Calculated properties

HSE06 gives the (F_{O} + Nb_{Zr}) complex in baddeleyite (zirconia) (charge-state-specific ground-state geometry) (remark: the supercell may bias an open shell's anisotropy; not checked against measurements) a change in defect formation energy at -1.5% volumetric strain under hydrostatic deformation, charge state 0 of 30 meV, a change in defect formation energy at +1.5% volumetric strain under hydrostatic deformation, charge state 0 of -20 meV, an E_form(ε_biax = -2%) − E_form(ε_biax = 0), (001) plane, q = 0 of -27 meV, an E_form(ε_biax = +2%) − E_form(ε_biax = 0), (001) plane, q = 0 of -18 meV, a strain-induced shift in formation energy for charge state q = 0, uniaxial stress along [100], ε = -1% of 18 meV and a strain-induced shift in formation energy for charge state q = 0, uniaxial stress along [100], ε = +1% of -18 meV.
HSE06 predicts that Ca on La's site next to Ca on La's site in rhombohedral LaAlO3 (space group R-3c) (in its lowest form at each charge) (remark: rough, as the host's stress is far from linear; not checked against measurements) has a change in defect formation energy at -1.5% volumetric strain under hydrostatic deformation, charge state 0 of -8 meV, a change in defect formation energy at +1.5% volumetric strain under hydrostatic deformation, charge state 0 of -5 meV, an E_form(ε_biax = +2%) − E_form(ε_biax = 0), (001) plane, q = 0 of 36 meV, a change in defect formation energy at -1% strain under uniaxial stress along [100] for charge state 0, most favorable orientation of -62 meV and a change in defect formation energy at +1% strain under uniaxial stress along [100] for charge state 0, most favorable orientation of -14 meV.